Simulation summary

Formula & Space group & System & Functional & Remark & Result \\
\hline
CrF3(01-12) at its fivefold site & - & reaction Cr* + 3 F* + 3 Hhfac(g) → Cr vacancy + Cr(hfac)3(g) + 3 HF(g) at a top Cr atom (originally bonded to 5 F), 1.27 nm² cell & HSE06-D3(BJ)//r2SCAN+rVV10 & r2SCAN+rVV10 missed its lab check on which materials etch; includes a rearrangement of the surface & overall reaction energy per removed atom 3.34 eV \\
cubic Y2O3 & Ia-3 & Ca on Y's site next to Zr on Y's site, charge 0, on the Y site with 6 O at 2.28 Å and the Y site with 6 O at 2.25 to 2.33 Å & r2SCAN meta-GGA & such values missed their lab check, which had only other elements & Y 3d initial-state CLS (binding-energy scale, perfect-crystal reference) of one atom at a distance of 3.0 Å from the defect centre 0.01 eV; initial-state contribution to the Y 3d XPS binding-energy shift from the pristine crystal, averaged over 2 atoms 4.6 Å from the defect centre -0.15 eV; Y 3d initial-state CLS (binding-energy scale, perfect-crystal reference) of one atom at a distance of 5.2 Å from the defect centre -0.14 eV \\
a-InGaZnO (In:Ga:Zn = 5:1:3) & - & Ga atom (bonded to 4 O; to 6 O without the defect; 3.17 Å from the defect) at interstitial H (charge -1; as H on metal; nearest metals Zn at 1.7 Å, Zn at 1.9 Å, In at 2.3 Å, Ga at 2.4 Å and Zn at 3.1 Å) & HSE06 on r2SCAN geometries & such values missed their lab check; a learned potential made the glass; usually not the lowest form at this charge & ⁷¹Ga C_Q 28.2 MHz \\
H interstitial in amorphous In-Mg-O (In:Mg = 5:1) & - & mean over samples, Fermi level at the conduction band minimum, against ½H2 & DD-PBE0 & a learned potential made the glass; the activation energy is too high, to judge by measurements on In-Ga-Zn oxides & formation plus migration energy for long-range diffusion, from the lowest-energy site, charge state +1 0.17 eV \\
a Si dangling bond (backed by two Si and one Ge) near the interface of HfO2/SiO2 on Si0.75Ge0.25(001) strained to Si & - & 0.4 Å into the Si0.75Ge0.25 from interface 1, the upper (001) face of Si0.75Ge0.25 against SiO2, total charge 0, reaction: Si-H + H′2 → Si-H′ + HH′ & r2SCAN+rVV10 & one path at one site in one model; the same calculation in HSE06 missed its lab check & reaction energy 0.35 eV \\
In-Ga-O in the amorphous phase (In:Ga at. ratio 1:5) & - & O atom (bonded to 3 Ga; 2.39 Å from the defect) at an O vacancy holding one H (charge -1; as H on metal; the missing O was bonded to 1 In and 2 Ga; nearest metals Ga at 1.6 Å, Ga at 2.0 Å, In at 2.2 Å, Ga at 3.3 Å and Ga at 3.3 Å) & LAK on r2SCAN geometries & such values missed their lab check; a learned potential made the glass; metals trap two of the electrons, and in HSE06 such forms are almost never as stable as charge +1 & ¹⁷O quadrupole coupling constant (C_Q) 5.23 MHz \\
non-crystalline SiO$_{2}$ carrying 4.1 OH per nm² of surface & - & O atom (in C8H20HfO4; bonded to C and Hf; one of 3 alike) of reacted Hf(OEt)4 (split into C6H15HfO3 (on O) and C2H5O (on Si)), coverage 0.34 per nm² & r2SCAN ΔSCF on r2SCAN+rVV10 geometries & not checked against measurements; one small patch, and a learned potential made the glass; the surface is metastable, as it has a lower form; other products may be lower & core-level O 1s binding-energy shift (relative to O bonded to C and Hf in gaseous Hf(OEt)4, a mean over 4 such atoms) -0.34 eV; initial-state part of the O 1s shift (relative to O bonded to C and Hf in gaseous Hf(OEt)4, a mean over 4 such atoms) 0.24 eV; final-state (screening) part of the O 1s shift (relative to O bonded to C and Hf in gaseous Hf(OEt)4, a mean over 4 such atoms) -0.58 eV \\
Ir(acac)(CO)$_{2}$(ads) on Ir(100) & - & acac: acetylacetonate & rev-vdW-DF2 & this method missed its lab check & adsorption energy E$_{ads}$ (negative = bound) -3.47 eV; formation energy taking Ir(s), CH$_{4}$(g), H$_{2}$O(g) and H$_{2}$(g) as the reference states 6.27 eV \\
wurtzite AlN & P6$_{3}$mc & Co atom occupying an Al lattice site, charge -1, spin 3/2, about C3v symmetry, nucleus: Al with 4 N at 1.84 to 1.91 Å, 3.06 Å from the atom with the most spin, mean of 3 alike & PBEsol on HSE06 geometries & the isotropic part lacks core polarization & ²⁷Al Fermi contact coupling A$_{iso}$ 2.12 MHz; ²⁷Al anisotropic hyperfine constant b (A∥ = a + 2b) 0.62 MHz \\
bixbyite In2O3 & Ia-3 & Se on O's site, net spin 0 μB at charge +2 and 1 μB at charge +1 & HSE06 hybrid DFT & one charge is never the lowest (negative U); the host also self-traps holes; such barriers missed their lab check, and real ones can be far lower & ΔE$_{b}$ for hole capture, q = +1 (classical, from potential energy curves along the configuration coordinate) 0.01 eV \\
the aqueous cleavage of the Si-N bond of SiF3-NHSi(CH3)3 (a cluster model of SiCN) by HF & - & 3 further explicit waters, etchant at 1 mol/L, associative path & ωB97M-V/C-PCM//B3LYP-D4 & this method missed its lab check & relative Gibbs energy of the pre-reactive complex (25 °C, separated reactants as zero) 34.6 kJ/mol; ΔG‡(TS1) relative to separated reactants (Si–F formation + 2 H transfers, 25 °C) 41.3 kJ/mol; free-energy difference at 25 °C (first intermediate, an adduct, minus separated reactants) 25.1 kJ/mol; second-intermediate free energy referenced to the free reactants (adduct, 25 °C) -21.3 kJ/mol; ΔG(isolated reactants → TS3) at 25 °C with the Si-O bond forming in TS3 -9.4 kJ/mol; relative Gibbs energy of intermediate 3 (adduct, 25 °C, separated reactants = 0) -46.8 kJ/mol \\
reaction CH3* → CH2* + H* on Al-terminated Al3Ti(110) precovered with 8.6 CH3 per nm² & - & 1.4 nm² cell & harmonic transition-state theory on RPBE//rev-vdW-DF2 & the surface itself rearranges; the layer rearranges into a lower form than its reference; an adsorbed state may be short-lived; the layer has a lower arrangement that the search missed; the layer is metastable; only an estimate, as no saddle converged; may be too fast, as any rise to the separated fragments isn't counted & log₁₀(k_−1/s⁻¹), reverse step, per site with θ = 1 for each reacting adsorbate, T = 300 °C 4.5 \\
4H-SiC & P6$_{3}$mc & C self-interstitial complexed with a Sc atom occupying a Si lattice site, 4H polytype, charge 0, spin 1/2, on the quasi-cubic site of Si, about Cs symmetry, nucleus: Si with 4 C at 1.75 to 1.86 Å, 2.82 Å from the atom with the most spin & PBEsol on HSE06 geometries & the isotropic part lacks core polarization & isotropic hyperfine constant a(²⁹Si) -73.1 MHz; anisotropic ²⁹Si hyperfine constant b (A∥ = a + 2b) -11.8 MHz \\
gas-phase formation of Rh(CH$_{3}$O)$_{3}$ and HCl from Rh(CH$_{3}$O)$_{2}$Cl and CH$_{3}$OH by protonolysis & - & - & ωB97X-D3(BJ) & - & new Rh–O bond length in the first product 1.83 Å; Mayer bond order between the newly bonded Rh and O atoms in the first product 0.88; Hirshfeld stockholder charge on the first product's rhodium atom 0.53 e; length of the newly formed H–Cl bond in the second product 1.28 Å; Mayer's bond order for the new hydrogen-chlorine bond in the second-listed product 0.99 \\
Si(100)-(2×1):H,OH with one of each on every dimer and all OH along the same edge of the row & - & Hf atom (in a molecule with no bond to the surface; bonded to 3 N and 5 C) of intact adsorbed HfCp(NMe2)3, coverage 0.85 per nm² & PBEsol ΔSCF on r2SCAN+rVV10 geometries & not checked against measurements; the surface is metastable, as it has a lower form; less sure for a transition metal in a compound & Hf 4f7/2 binding energy shift with respect to Hf coordinated by 3 N and 5 C in gas-phase CpHf(NMe2)3 0.02 eV \\
ZrC & Fm$\bar{3}$m & Si diffusing by the vacancy mechanism, on C's site, paired with a vacancy of C, rich limits set by the pure elements or spontaneous vacancies, ignoring other compounds & optB86b-vdW on r2SCAN geometries & the same calculation in r2SCAN missed its lab check; diffusion in real samples may be far faster & activation energy of diffusion with equilibrium vacancies, Zr-rich 2.54 eV; activation energy of diffusion with equilibrium vacancies, C-rich 3.73 eV \\
α-Al$_{2}$O$_{3}$ & - & Re atom occupying an Al lattice site, charge +1, spin 3/2, about C3 symmetry, nucleus: Al with 6 O at 1.84 to 1.99 Å, 3.56 Å from the atom with the most spin, mean of 3 alike & HSE06 hybrid DFT & the isotropic part lacks core polarization & ²⁷Al principal hyperfine constant A$_{ii}$ (smallest in magnitude) 3.70 MHz; principal ²⁷Al hyperfine coupling of second-largest magnitude 3.78 MHz; largest-magnitude principal value of the ²⁷Al hyperfine tensor 5.97 MHz \\
zinc-blende Si$_{0.5}$Ge$_{0.5}$ & F$\bar{4}$3m & Cu atom occupying a Si lattice site, an ordered alloy, net spin 1 μB at charge 0 and 0 μB at charge -1 & HSE06 hybrid DFT & the spin is unsure; a lower electronic state was found; from an extrapolated curve; such values missed their lab check & lattice relaxation energy in charge state 0, starting from the relaxed structure of charge state -1 0.09 eV; Huang–Rhys factor in charge state 0, starting from the geometry of charge state -1 9.4 \\
SiH$_{4}$ on Si-terminated Mo$_{3}$Si(110) with 17.7 F atoms per nm² preadsorbed & - & 1.35 nm² cell & r2SCAN+rVV10//rev-vdW-DF2 & the same calculation in rev-vdW-DF2 missed its lab check on clean surfaces; the surface itself rearranges; it may split as it lands & adsorption energy E$_{ads}$ (negative = bound) -0.19 eV \\
reactant adduct of the vapor-phase abstraction step Al(CH$_{3}$)$_{3}$ + Br → Al(CH$_{2}$)(CH$_{3}$)$_{2}$ + HBr & - & doublet & r2SCAN-D4//ωB97X-D3(BJ) & not checked against measurements & relative enthalpy ΔH at 298 K (isolated reactants taken as zero) -156.7 kJ/mol \\
ligand redistribution ZrHCl$_{3}$(g) + SiH$_{4}$(g) → ZrH$_{2}$Cl$_{2}$(g) + SiH$_{3}$Cl(g) & - & - & PW6B95-D3(BJ)//ωB97X-D3(BJ) & not checked against measurements & ΔH$_{r}$(T = 298 K) 127.3 kJ/mol \\
α-In$_{2}$Se$_{3}$-type Ga$_{2}$SeTe$_{2}$ monolayer ordered Se-Ga-Te-Ga-Te upward & - & the polar form is the one with its fourfold metal below, in the reversed form with its fourfold metal above, on the polar form's lattice & r2SCAN meta-GGA & not checked against measurements; the polar form is unstable & change in electrostatic potential from the vacuum below to the vacuum above 1.352 V \\
In-Zn-O in the amorphous phase (In:Zn at. ratio 1:3) & - & Zn atom (with a share of the trapped electrons; neighbours O at 1.93, 1.95 and 2.08 Å; nearest metal Zn at 2.44 Å; 1.69 Å from the defect) at an O vacancy with one H 3.7 Å away (charge -1; as H on metal; the missing O was bonded to 4 Zn; the metals nearest to the vacant site are Zn at 1.3 Å, Zn at 1.7 Å, Zn at 1.7 Å, Zn at 2.8 Å and In at 3.3 Å) & LAK ΔSCF on r2SCAN geometries & not checked against measurements; a learned potential made the glass; it may ionize in a larger cell; metals trap two of the electrons, and in HSE06 such forms are almost never as stable as charge +1; includes a lasting rearrangement of the glass; without the cell's charged background, about 0.2 eV higher per unit of positive charge & Zn 2p binding energy relative to the average for zinc in the defect-free film -0.33 eV \\
gaseous MoBr & - & name: molybdenum monobromide & binary-encounter-Bethe (BEB) theory on G0W0 levels//ωB97X-D3(BJ) & not checked against measurements & total electron impact ionisation cross-section at 10 eV 0.653 Å²; total electron impact ionisation cross-section at 12 eV 2.15 Å²; total electron impact ionisation cross-section at 15 eV 4.43 Å²; total electron impact ionisation cross-section at 20 eV 7.13 Å²; total electron impact ionisation cross-section at 30 eV 10.0 Å²; total electron impact ionisation cross-section at 50 eV 11.6 Å² \\
t-ZrO$_{2}$ (110) slab in vacuum (P42/nmc, 6 cation layers) & - & indexed on a 3.6 × 3.6 × 5.2 Å cell, with 1 × (O replaced by NH) on each face per 26 Å² cell & one-shot HSE06 on r2SCAN+rVV10 orbitals and geometries & not checked against measurements; the bare film is only metastable; it may have no barrier to the lower form; only metastable & substitution energy relative to the clean slab, per O replaced by NH, with NH$_{3}$ as reactant and H$_{2}$O as by-product (negative if exothermic) 0.923 eV \\
Al$_{2}$Sc & Fd$\bar{3}$m & self-supporting film (orientation (111), thickness 1.09 nm), 9 atomic layers, both faces Al-terminated and cut 1.64 Å above the next Sc layer & r2SCAN meta-GGA & this method missed its lab check on elements' work functions & WF 4.36 eV \\
the third intermediate in the aqueous cleavage of the Si-Si bond of SiF3-SiH2F (a cluster model of silicon) by HF2⁻ & - & 3 further explicit waters, etchant at 1 mol/L, associative path; at this point: adduct & ωB97M-V/SMD//B3LYP-D4 & - & Si-Si Wiberg bond order (bond to the leaving group) 0.78; q$_{IAO}$(central Si) 1.71 e; leaving Si atom charge (IAO) 0.67 e \\
aqueous oxidation of the Si-H bond of Si(SiH$_{3}$)(OH)$_{2}$-H (a cluster model of silicon) by H$_{2}$O$_{2}$ with NH$_{3}$ & - & 3 further explicit waters, etchant at 1 mol/L, its parts already together, multistep oxidation & DLPNO-CCSD(T)/CBS//B3LYP-D4 plus ωB97M-V/SMD solvation & this method missed its lab check; the change with temperature is unreliable & decadic logarithm of the Eyring–Polanyi rate per bond in s⁻¹ at 80 °C with the pre-formed etchant complex at 1 mol dm⁻³ 1.5 \\
cluster of 4 Zn atoms on Cu(100) & - & unreacted with the surface & RPBE & the same calculation in r2SCAN+rVV10 missed its lab check; a larger cell may hold a lower, longer shape & energy of the non-flat (heaped or upright) geometry referenced to the flat-lying geometry 0.68 eV \\
NH$_{3}$-promoted aqueous hydrolysis of the Si–H bond in a Si(SiH$_{3}$)(OH)$_{2}$-H cluster representing silicon & - & 3 further explicit waters, etchant at 1 mol/L, associative path & ωB97M-V/C-PCM//B3LYP-D4 & this method missed its lab check & overall free-energy barrier ΔG‡ (25 °C, largest climb from the reactants or any earlier minimum) 71.2 kJ/mol; common logarithm of the transition-state theory (TST) rate per bond per second in 1 molar etchant at 25 °C 0.3 \\
cyclo-CH(O)CHCHCHCHCH_ads at the Rh(100) surface & - & - & r2SCAN+rVV10//rev-vdW-DF2 & the same calculation in rev-vdW-DF2 missed its lab check & formation energy w.r.t. H$_{2}$O(g) + CH$_{4}$(g) + H$_{2}$(g) 5.33 eV \\
In-Zn-O in the amorphous phase (In:Zn at. ratio 2:1) & - & Zn atom (bonded to 4 O; to 5 O without the defect; 2.35 Å from the defect) at an O vacancy holding two H (charge 0; as two H on metals; the missing O was bonded to 1 In and 2 Zn; nearest metals Zn at 2.0 Å, In at 2.1 Å, Zn at 2.3 Å, In at 3.4 Å and In at 3.4 Å) & r2SCAN meta-GGA & not checked against measurements; a learned potential made the glass; with the core hole its sign may differ & ΔE$_{B}$(Zn 1s, initial state) with respect to the pristine-film Zn average -0.24 eV; initial-state contribution to the Zn 1s binding energy shift, referenced to the same atom with no defect present 0.25 eV \\